## baddeleyite-type HfO2, Si–N defect pair (Si_Hf–N_i), charge +2, C1 symmetry, local vibrational mode: the 2nd highest of 4, an asymmetric O-N-O stretch
RPBE at r2SCAN's lattice results
remark: its lab check passed, but had no case like this
harmonic vibrational frequency: 1135 cm⁻¹

## diamond cubic Si in Fd-3m, Au on Si's site next to interstitial H, charge 0, Cs symmetry, local vibrational mode: the 2nd highest of 2, mainly a stretch of Si-H
r²SCAN results
remark: the ground state's spin is unsure; less sure, as it changed much in a smaller cell; rough, as the stretch pulls hard on its neighbours
harmonic vibrational frequency: 1038 cm⁻¹
harmonic frequency with the defect's H replaced by D: 756 cm⁻¹
harmonic LVM frequency ω with one ³⁰Si instead of ²⁸Si at a distance of 1.69 Å from the defect H atom: 1036 cm⁻¹